DFT results

r2SCAN meta-GGA predicts that tetragonal YNbFe2 in No. 123 has an energy of formation of 0.18 eV per atom.